First-principles data

Q: What does HISS give for NbVB₈ (space group C2/m) (under an applied pressure of 6 GPa)?
A: The density of states within about 0.2 eV of the Fermi level is 0.242 states/eV per atom.

Q: What does DFT (r2SCAN) give for CdSnZn₂Te₄ (space group C2/m)?
A: The density of states within about 0.2 eV of the Fermi level is 0.143 states/eV per atom.